DFT results

DFT (PBEsol) gives LaBi (P4/mmm) a single-crystal elastic constant C33 of 101.3 GPa, a single-crystal elastic constant C44 of 1.98 GPa and a Poisson's ratio (Voigt–Reuss–Hill average) of 0.386. rVV10 predicts that Y2OS2 (P4/nmm) (on the lattice of Bi2OS2) has a single-crystal elastic constant C33 of 97.03 GPa, a single-crystal elastic constant C44 of 3.77 GPa and a Poisson's ratio (Voigt–Reuss–Hill average) of 0.349. HSE06 hybrid DFT predicts that lutetium oxyfluoride (LuOF) (R-3m, #166) has a single-crystal elastic constant C33 of 209.8 GPa, a single-crystal elastic constant C44 of 88.32 GPa, a Poisson's ratio (Voigt–Reuss–Hill average) of 0.299, a longitudinal sound velocity v$_l$ (polycrystalline) of 5.127 km s⁻¹, a v$_t$ (polycrystal) of 2.743 km s⁻¹ and an elastic-constant Debye temperature T$_D$ of 392.6 K. DFT (PBEsol) predicts that FeIr$_2$Al$_4$ (I4/mmm, #139) (at the lattice parameters of FeCo$_2$Al$_4$) has a single-crystal elastic constant C33 of 502.1 GPa, a single-crystal elastic constant C44 of 168.7 GPa, a maximum spin magnetic moment on a single atom of 0.000 Bohr magnetons, a Poisson's ratio (Voigt–Reuss–Hill average) of 0.286, a longitudinal sound velocity v$_l$ (polycrystalline) of 7.000 km s⁻¹ and a v$_t$ (polycrystal) of 3.833 km s⁻¹. DFT (PBEsol) predicts that InAlO$_3$ (P6$_3$/mmc, #194) has a single-crystal elastic constant C33 of 318.1 GPa, a single-crystal elastic constant C44 of 115.0 GPa, a Poisson's ratio (Voigt–Reuss–Hill average) of 0.299, a longitudinal sound velocity v$_l$ (polycrystalline) of 7.434 km s⁻¹, a v$_t$ (polycrystal) of 3.978 km s⁻¹ and an elastic-constant Debye temperature T$_D$ of 596.0 K. DFT (PBEsol) predicts that TiV$_5$C$_4$ (P4/m, #83) has a single-crystal elastic constant C33 of 524.2 GPa, a single-crystal elastic constant C44 of 185.9 GPa, a Poisson's ratio (Voigt–Reuss–Hill average) of 0.236, a longitudinal sound velocity v$_l$ (polycrystalline) of 9.263 km s⁻¹, a v$_t$ (polycrystal) of 5.447 km s⁻¹ and an elastic-constant Debye temperature T$_D$ of 856.4 K. DFT (PBEsol) predicts that RaBi$_2$O$_6$ (P-31m, #162) has a single-crystal elastic constant C33 of 80.03 GPa, a single-crystal elastic constant C44 of 28.71 GPa, a Poisson's ratio (Voigt–Reuss–Hill average) of 0.322, a longitudinal sound velocity v$_l$ (polycrystalline) of 3.847 km s⁻¹, a v$_t$ (polycrystal) of 1.972 km s⁻¹ and an elastic-constant Debye temperature T$_D$ of 250.9 K. r2SCAN meta-GGA predicts that Rh$_5$GaP (P4/mmm, #123) has a single-crystal elastic constant C33 of 327.8 GPa, a single-crystal elastic constant C44 of 95.35 GPa, a Poisson's ratio (Voigt–Reuss–Hill average) of 0.335, a longitudinal sound velocity v$_l$ (polycrystalline) of 5.812 km s⁻¹, a v$_t$ (polycrystal) of 2.892 km s⁻¹ and an elastic-constant Debye temperature T$_D$ of 401.6 K.